First-principles data

LAK on r2SCAN geometries predicts that an O atom (bonded to 2 In, 1 Ga and 1 Zn at 1.96 to 2.40 Å) in amorphous-phase InGaZnO4 (melt-quench model no. 6, without defects) (remark: such values missed their lab check; a learned potential made the glass) has a C_Q(¹⁷O) of 2.75 MHz.
HSE06 hybrid DFT gives a B_{Si} center in low quartz (silica) (charge +1, spin 1, about C2 symmetry, nucleus: Si with 4 O at 1.60 to 1.63 Å, 3.87 Å from the atom with the most spin, mean of 2 alike) (remark: a lower, rearranged state exists; HSE06, which gave the structure, may spread the hole too far; the isotropic part lacks core polarization) an eigenvalue of A(²⁹Si) closest to zero of 0.88 MHz, a ²⁹Si principal hyperfine coupling constant (intermediate in magnitude) of 1.28 MHz and a largest-magnitude principal value of the ²⁹Si hyperfine tensor of 1.32 MHz.